DFT results

[r²SCAN] Cu2Ca3LiAs3 [Amm2, #38]: hole effective mass in the heaviest direction = 0.69 m₀, separation ΔE between the top valence band and the next lower band at the hole band edge = 0.25 eV, minimum interband spacing to the next-higher band over near-edge electron states = 0.72 eV, minimum energy spacing between the highest and second-highest valence bands near the band edge = 0.18 eV, average effective mass of the heavier carrier = 0.25 m₀
[the Bethe-Salpeter equation (on r2SCAN's bands)] trigonal Y2O2S: E_b^BSE (lowest singlet exciton) = 0.331 eV, splitting between the lowest singlet and the lowest bright exciton = 0.000 meV